Calculated properties

| Formula | Symmetry | System | Theory | Remark | Result |
|---|---|---|---|---|---|
| rs-AlN with 12.5 cation% Be and 12.5 cation% Hf | - | zero pressure, one Al36Be6Hf6N48 SQS | r²SCAN+rVV10 | not checked against measurements | a-axis lattice parameter 4.122 Å |
| (V_O + N) near the interface of monolayer MoS2 with an overlying amorphous Al2O3 film | - | within non-crystalline Al2O3, 1.5 Å from interface no. 1 | HSE06+D3(BJ) | one site in one model; its depth differs with its charge | net magnetic moment (spin only) in charge state +1 0.00 Bohr magnetons; distance from the N atom to its nearest bonded neighbor, S, in the +1 charge state 1.524 Å; IAO charge on the nitrogen atom (q = +1) -0.99 e |
| aqueous oxidation of the Ge-Ge bond of Ge(OGeH3)2(GeH3)-GeH3 (a cluster model of germanium under its native oxide) by HO2⁻ | - | stepwise oxidation mechanism, 3 additional explicit waters, etchant concentration 1 mol/L | ωB97M-V/C-PCM//B3LYP-D4 | this method missed its lab check; the vibrations don't confirm a saddle | first transition-state free energy referenced to the reactants at infinite separation (germanium–oxygen bond formation, 25 °C) 29.3 kJ/mol |
| cubic GaAs (gallium(III) arsenide) | F-43m, No. 216 | As vacancy at the Ga core of the vacancy-type Frank partial dislocation, b = 1/3⟨111⟩, line direction ⟨110⟩, stacking fault on (111), lowest-energy core structure found, one defect per 16.0 Å of dislocation line | HSE06 on r²SCAN geometries | the same calculation in r2SCAN missed its lab check in Si; includes the potential of a charged line, which depends on the cell; may include the metastable core's own relaxation | segregation energy from the bulk (charge state +1) to the dislocation core (charge state -1), Fermi level at mid-gap, sign chosen so that positive means attraction 1.98 eV; defect–dislocation binding energy for q = -1, positive for attraction 2.22 eV |
| wurtzite gallium(III) nitride | P6_3mc, No. 186 | Cd-Li pair (Cd_{Ga}–Li_{i}), charge +1, spin 1/2, about Cs symmetry, nucleus: Ga with 4 N at 1.94 to 1.95 Å, 3.49 Å from the atom with the most spin | r²SCAN on HSE06 geometries | the isotropic part lacks core polarization; in a test radical the isotropic part was over 25% off the all-electron value | isotropic hyperfine parameter a(⁶⁹Ga) -23.5 MHz; dipolar hyperfine coupling T(⁶⁹Ga) (A∥ = A_iso + 2T) 0.66 MHz |
| AlH(CH3)2* → AlH(CH3)* + CH3* on I-precovered, Al-terminated Al3Ta(110) (5.7 I/nm²) | - | simulation cell of 1.4 nm² in the surface plane | harmonic transition-state theory on RPBE//rev-vdW-DF2 | the layer rearranges into a higher form than its reference, and a lower one may exist; any barrier to entering the layer is left out; only an estimate, as no saddle converged; further bonds break past the saddle | common logarithm of the reaction probability per surface collision from the gas phase at 300 °C, layer blocking not included -9.0 |
| H-covered 2×2 GaP(001) surface | - | neutral Te atom on P's site, each dimer carrying one hydrogen atom, supercell area 1.18 nm² | r²SCAN+rVV10 | the dopant has lost some of that site's bonds | mean length of the Te atom's bonds to the host (in the top atomic layer (a threefold site next to one anion)) 2.61 Å |
| rhombohedral Al2O3 (aluminium oxide) | R-3c, No. 167 | (01-11) surface plane, corundum-type structure, 11.8 Å slab, relaxed in the 1×1 cell, a corrugated cut whose sides interlock by 0.44 Å, with O outermost on both sides | r2SCAN meta-GGA | may depend on the slab's thickness; may be a surface state | ionisation potential (vacuum level minus highest occupied level) 6.29 eV |
| Al(CH3CH(CH2)CH3)2Cp adsorbed on Al-terminated Ni2Al3(10-11) | - | - | detailed balance with unit sticking on r²SCAN+rVV10//rev-vdW-DF2 | the same calculation in rev-vdW-DF2 missed its lab check on binding energies; an adsorbate's ring lies on the surface, and has nearly left its metal | log10 of the thermal desorption rate constant k_des in s⁻¹ at 200 °C -3.2; log10 of the thermal desorption rate constant k_des in s⁻¹ at 300 °C 0.8; log10 of the thermal desorption rate constant k_des in s⁻¹ at 400 °C 3.6 |
| O-precovered Ru(0001) (0.25 ML, hcp sites, 2×2) | - | C atom (bonded to 2 H, N and C; C-N 1.46 Å, C-C 1.53 Å; one of 5 alike) of intact adsorbed Hf(NEt2)4, adsorbate coverage of 0.57 per nm² | r²SCAN ΔSCF on r²SCAN+rVV10 geometries | not checked against measurements; a charge-transfer final state, so the main line may lie higher | core-level C 1s binding-energy shift (relative to C bonded to 2 H, N and C in gaseous Hf(NEt2)4, a mean over 8 such atoms, after adding the adsorbate-free surface's work function) -0.04 eV; final-state (screening) part of the C 1s shift (relative to C bonded to 2 H, N and C in gaseous Hf(NEt2)4, a mean over 8 such atoms, after adding the adsorbate-free surface's work function) -1.25 eV |
| HfZrO4 | Pc | C on O's site next to Mg on Hf's site, polar orthorhombic phase, Hf and Zr in alternate (001) planes, charge -1, spin 1/2, on the O site with 2 Hf and 1 Zr at a mean 2.11 Å, about C1 symmetry, nucleus: Zr with 7 O at 2.02 to 2.28 Å and 1 C at 2.54 Å, 2.54 Å from the atom with the most spin | PBEsol on HSE06 geometries | the isotropic part lacks core polarization | anisotropic component (A∥ − A_iso)/2 of the ⁹¹Zr hyperfine tensor -1.07 MHz |
| monoclinic ZrO2 | P21/c | Ca on Zr's site next to F on O's site, charge 0, spin 1/2, on the O site with 3 Zr at a mean 2.09 Å, about C1 symmetry, nucleus: Zr with 7 O at 2.05 to 2.27 Å, 3.24 Å from the atom with the most spin | PBEsol on HSE06 geometries | this charge is never the stable one; the isotropic part lacks core polarization | anisotropic component (A∥ − A_iso)/2 of the ⁹¹Zr hyperfine tensor 0.11 MHz |
| amorphous multicomponent oxide with In, Ga and Zn cations in a mole ratio of 2:1:1 | - | O atom (of a hydroxyl; neighbours Zn at 2.08 Å (which has 4 O), In at 2.17 Å (6 O), Zn at 2.21 Å (6 O); H at 0.972 Å; 0.97 Å from the defect) at interstitial H (charge +1; as a hydroxyl; nearest metals Zn at 2.5 Å, In at 2.6 Å, Zn at 2.7 Å, Ga at 2.9 Å and Zn at 2.9 Å), broadened by 1 eV, energy scale aligned to the experimental peak of ZnO | r²SCAN with a full core hole | not checked against measurements; a learned potential made the glass; includes a lasting rearrangement of the glass | X-ray absorption cross section at the single peak of the oxygen K edge 1.49 Mb |
| perfect crystal of L12 Al3Sc | - | T = 0 K, pulled ⊥ (111), fixed transverse lattice, no shear, minimal cell (no slip possible), σ > 0 in tension | r2SCAN meta-GGA | - | normal stress σn (ε = 18%) 16.2 GPa; normal stress σn (ε = 21%) 16.4 GPa; normal stress σn (ε = 21.75%) 16.4 GPa; normal stress σn (ε = 22.5%) 16.3 GPa; normal stress σn (ε = 24%) 16.1 GPa; normal stress σn (ε = 27%) 15.6 GPa |
| amorphous Ga-Zn oxide (Ga:Zn = 5:1) | - | O atom (bonded to 3 Ga; 3.70 Å from the defect) at interstitial H (charge +1; as a hydroxyl; nearest metals Ga at 2.4 Å, Ga at 2.5 Å, Ga at 2.5 Å, Zn at 3.0 Å and Ga at 3.1 Å) | HSE06 on r²SCAN geometries | such values missed their lab check; a learned potential made the glass | nuclear quadrupole coupling constant C_Q of ¹⁷O 6.19 MHz |
| gas-phase silylation Ru(acac)2(CO)2 + SiH2Cl2 → Ru(SiHCl2)(acac)(CO)2 + Hacac | - | Hacac: acetylacetone (enol), acac: acetylacetonate | transition-state theory with Eckart tunneling on PBE0-D3(BJ)//ωB97X-D3(BJ) | not checked against measurements; part of the path wasn't followed, so the barrier may be higher | common logarithm of the high-pressure limiting rate coefficient in cm³ molecule⁻¹ s⁻¹ at 100 °C -25.1; common logarithm of the high-pressure limiting rate coefficient in cm³ molecule⁻¹ s⁻¹ at 200 °C -23.1; common logarithm of the high-pressure limiting rate coefficient in cm³ molecule⁻¹ s⁻¹ at 300 °C -21.7; common logarithm of the high-pressure limiting rate coefficient in cm³ molecule⁻¹ s⁻¹ at 400 °C -20.7 |
| aqueous conversion of [Zr(C2H5O2)(OH)(H2O)5]²⁺ (distorted capped octahedral, singlet, ligand bound by 1 alcohol O, protonated at alcohol O) to [Zr(C2H5O2)(OH)(H2O)4]²⁺ (octahedral, singlet, ligand bound by 1 alcohol O, protonated at alcohol O) | - | balanced by liquid water; ligand, in any protonation state: ethylene glycol | r²SCAN-D4/SMD//B3LYP-D4 with no outer waters | not checked against measurements | ΔG⦵ at 25 °C 0.9 kJ/mol |
| a shorted capacitor of polar (Pca21) HfO2 (001) between VO2-ended SrVO3(001) electrodes | - | 8 cation planes thick, cubic perovskite SrVO3 strained to fit the film, abrupt single-domain model, polarization counted from cubic fluorite | RPBE on r²SCAN+rVV10 geometries | the same calculation in HSE06 missed its lab check; the electrode is strained by up to 7.2%; an electrode reconstructed; sensitive to spin | electron barrier height for polarization directed away from the interface 2.22 eV; electron injection barrier at the electrode to which the polarization points 3.06 eV; hole barrier height for polarization directed away from the interface 2.38 eV; depth of the valence-band maximum below the electrode Fermi level (P toward the interface) 1.54 eV |
| amorphous InGaZnO4 quenched at 3 K/ps | - | O atom (neighbours Zn at 1.86 Å (which has 4 O), Ga at 1.88 Å (4 O), Ga at 2.00 Å (5 O); 3.58 Å from the defect) at an O vacancy with one H 2.3 Å away (charge -1; as H on metal; the missing O was bonded to 2 In and 1 Ga; the metals nearest to the vacant site are Ga at 1.4 Å, In at 1.8 Å, In at 2.2 Å, Ga at 3.3 Å and Zn at 3.5 Å) | LAK on r²SCAN geometries | such values missed their lab check; a learned potential made the glass; metals trap two of the electrons, and in HSE06 such forms are almost never as stable as charge +1 | nuclear quadrupole coupling constant C_Q of ¹⁷O 2.99 MHz; quadrupolar asymmetry parameter ηQ 0.28 |
| silicon (amorphous, hydrogenated, 10 at.% H, cell formula H12Si108) | - | reaction Si-H + HCl → Si-Cl + H2 of one molecule with one Si-H bond, for the bond with the lowest-energy transition state found | PBE0-D3(BJ) on r²SCAN+rVV10 geometries | barely checked against measurements; a learned potential made the glass; probably about 0.2 eV too low, to judge by coupled cluster on molecules; a higher saddle may lie on the way | ΔE‡ relative to the molecule's lowest minimum beside the bond 1.03 eV |
| cubic CdTe (cadmium telluride) | F-43m, No. 216 | (001)[100] shear loading, all other σij = 0 | r2SCAN meta-GGA | - | Cd-Te bond length (most elongated bond of this type) under a shear strain of 17.5% 2.890 Å; Cd-Te bond length (most elongated bond of this type) under a shear strain of 21% 2.905 Å; Cd-Te bond length (most elongated bond of this type) under a shear strain of 24.5% 2.920 Å; Cd-Te bond length (most elongated bond of this type) under a shear strain of 25.8% 2.925 Å; Cd-Te bond length (most elongated bond of this type) under a shear strain of 26.5% 2.924 Å; Cd-Te bond length (most elongated bond of this type) under a shear strain of 26.9% 2.924 Å |
| boron phosphide layer on WSSe (S bottom, W middle, Se top) in AbA Ca stacking | - | stacking order: bottom → top, anions: uppercase, in-plane lattices: strained to match | HSE06-D3(BJ) on r²SCAN+rVV10 geometries | not checked against measurements; sensitive to the layer spacing, which this method didn't relax | energy vs. the AbA Bc stacking 61.30 meV per unit cell |
| single Ag atom adsorbed on V(110) | - | - | r²SCAN+rVV10 | this method missed its lab check on metal adatoms; the slab's magnetism may be an artefact | Eb of the adatom relative to the free atom (negative = bound) -3.258 eV |
| gaseous Sc(OEt)3 | - | name: triethoxoscandium | r²SCAN-D4//ωB97X-D3(BJ) | not checked against measurements | ionization energy without geometry relaxation 8.26 eV; AIE 8.30 eV; EA_vert 0.25 eV; EA_adiab 0.40 eV; VDE (anion) 0.67 eV |